Simulation summary

RPBE//rev-vdW-DF2 predicts that the splitting of cyclo[CH2CH2CHCHCH2CHCHCH] into cyclo[CH2CHCHCHCH2CHCHCH] and atomic hydrogen on silicon-terminated PtSi(011) (all species adsorbed, axes b < a < c) (remark: not checked against measurements; the surface itself rearranges) has a ΔE of reaction with adsorbates at infinite separation of -0.41 eV.
optB88-vdW//r2SCAN+rVV10 gives the reaction O-H* + HfCp(NMe2)3 → O-Hf(C5H5)(NMe2)2* + HNMe2 (HfCp(NMe2)3 = (cyclopentadienyl)tris(dimethylamido)hafnium) at a full inhibitor layer of pivalic acid (bound by tBuCOOH + OH* → C5H9O2* + H2O; 3.3 per nm²) on amorphous HfO2 surface with an OH density of 6.7 nm⁻² (1.19 nm² supercell) (remark: not checked against measurements; a surface atom is drawn up, over an unknown barrier; one patch of a glass that a learned potential made) an energy change of reaction from isolated reactants to adsorbed products of 0.85 eV and a net reaction energy with reactants and products at infinite separation of 0.76 eV.